First-principles data

[HSE] thoreaulite (Ta2SnO6), -3% biaxial strain in the (010) plane (remark: doubtful): mean electron mass = 1.53 m_e
[optPBE-vdW] Na2InBS4 (I-4): mean electron mass = 0.34 m_e
[PBEsol+D3] NaAlO2 (P6_3/mmc), on the lattice of AgAlO2: mean electron mass = 0.36 m_e
[r²SCAN] Bi2Se3O10 (C2/c): mean electron mass = 1.28 m_e
[HSE] AgHgPS4 (I-4): mean electron mass = 0.27 m_e
[PBEsol+D3(BJ)] Li8SnGeO8 (Amm2), +4.5% shear strain between [010] and [001]: mean electron mass = 0.58 m_e
[r²SCAN] GaAl4As2Sb3 (I-4m2), -1.5% biaxial strain in the (001) plane: mean electron mass = 0.20 m_e
[r²SCAN] Rb2AgCoCl6 (P-3m1): mean electron mass = 1.95 m_e
[r2SCAN+D3(BJ)] C7H9NO2S (P1), at 1 GPa (remark: doubtful: the cell isn't fully relaxed): mean electron mass = 2.02 m_e
[r²SCAN] keatite (SiO2), -0.75% uniaxial strain along [001]: mean electron mass = 0.53 m_e; vs expt.: SiO2 (amorphous): electron mass 0.5 m_e (film, tunnelling effective mass, thermally grown thin oxide, Fowler-Nordheim tunnelling)
[TASK] MgPb3Se2Te2 (Cmm2): mean electron mass = 0.17 m_e
[r²SCAN] Tl2ZnS2 (Ibam): mean electron mass = 0.34 m_e
[M06-SX] SiSe2 (P-3m1), +2.25% biaxial strain in the (0001) plane: mean electron mass = 0.31 m_e
[r²SCAN] MgPb4SSe4 (I4/m), -1% biaxial strain in the (001) plane: mean electron mass = 0.22 m_e
[rVV10] C10H24Cu2N4O8 (P-1), at 2 GPa (remark: not the ground state; doubtful: two programs disagree under rVV10): mean electron mass = 3.01 m_e
[GFN1-xTB (tight binding)] B6As5Sb (Cm) (remark: doubtful): mean electron mass = 0.33 m_e
[LAK] LaYSiN2O2 (P3m1), on the lattice of LaYCN2O2: mean electron mass = 0.49 m_e
[LDA] Pb2ZrTiO6 (Pmm2), +1.5% biaxial strain in the (001) plane, other dimensions held (remark: doubtful): mean electron mass = 0.48 m_e
[vdW-DF-cx] C5H7N11O6 (P-1), at 2 GPa (remark: doubtful): mean electron mass = 5.83 m_e
[r2SCAN+D4] La2Te2S (R-3m), -3% biaxial strain in the (0001) plane: mean electron mass = 0.49 m_e
[rev-vdW-DF2] Sn2SeTe (Pmn2_1), +0.8% uniaxial strain along [100]: mean electron mass = 0.19 m_e
[GGA-PBEsol] reidite (ZrSiO4) (I4_1/a), +0.75% biaxial strain in the (110) plane (remark: doubtful): mean electron mass = 3.45 m_e
[GGA-PBEsol] InGaS3 (P6_1): mean electron mass = 0.21 m_e
[LAK] MgBi2O4 (C2/m), at 1.5 GPa: mean electron mass = 0.65 m_e
[GGA-PBEsol] CaZrPb2O6 (P4mm): mean electron mass = 0.29 m_e
[HSE] Li2Ba2SbBi (P-6m2), +4.5% shear strain between [0001] and [11-20] (remark: doubtful): mean electron mass = 0.35 m_e
[r2SCAN+D3(BJ)-ATM] C4H2N4S4 (C2/c), at 4.5 GPa: mean electron mass = 2.33 m_e
[BEEF-vdW] BiInOS2 (P4/nmm): mean electron mass = 0.36 m_e
[vdW-DF3-opt2] C20H16Br2 (P-1): mean electron mass = 1.75 m_e
[MGGAC] GeHf4C4Sn (I-4): mean electron mass = 1.33 m_e
[rVV10] C3HClTe3 (P2_1/c), at 6 GPa: mean electron mass = 0.62 m_e
[r²SCAN] In2Al4As3P3 (P3m1), -1.5% biaxial strain in the (0001) plane: mean electron mass = 0.33 m_e